Simulation summary

| formula | space group | theory | result |
|---|---|---|---|
| BaEr2CoO5 | Pnma | r²SCAN+U shifted to the HSE06 gap | n_a(589 nm) 2.07; index of refraction along b at a wavelength of 589 nm 2.03; refractive index for 589 nm light polarised parallel to the c-axis 2.06 |
| TiSnSe3 | Pnma | r²SCAN+rVV10 shifted to the HSE06 gap | n_a(589 nm) 4.02; index of refraction along b at a wavelength of 589 nm 3.65; refractive index for 589 nm light polarised parallel to the c-axis 3.53 |
| Ca2SnO2Se2 | C2/m | r²SCAN shifted to the HSE06 gap | refractive index at 589 nm nearly parallel to a* 2.27; RI at 589 nm (7° from the c axis) 2.55; index of refraction along b at a wavelength of 589 nm 2.61 |
| Cs2Li2SiO4 | P-1 | r²SCAN shifted to the HSE06 gap | RI at 589 nm (48° from the c axis) 1.69; index of refraction at 38° to the b-axis for a wavelength of 589 nm 1.71; index of refraction at 11° to the a-axis for a wavelength of 589 nm 1.71 |
| Cu2CdSiSe4 | I-42m | r²SCAN shifted to the HSE06 gap | refractive index perpendicular to the c axis at 589 nm 2.97; refractive index for 589 nm light polarised parallel to the c-axis 3.05 |
| Rb2Tc3Se6 | C2/c | r²SCAN+rVV10 shifted to the HSE06 gap | n_a(589 nm) 3.60; index of refraction along b at a wavelength of 589 nm 3.95; index of refraction at 589 nm for light polarized perpendicular to the ab-plane 4.19 |
| Ca2(CN2)Cl2 | C2/m | r²SCAN shifted to the HSE06 gap | index of refraction along b at a wavelength of 589 nm 1.71; RI at 589 nm (26° from the c axis) 1.72; index of refraction at 18° to the a-axis for a wavelength of 589 nm 2.01 |
| Ra3Cu2H8 | R-3m | r²SCAN shifted to the HSE06 gap | refractive index perpendicular to the c axis at 589 nm 2.39; refractive index for 589 nm light polarised parallel to the c-axis 2.41 |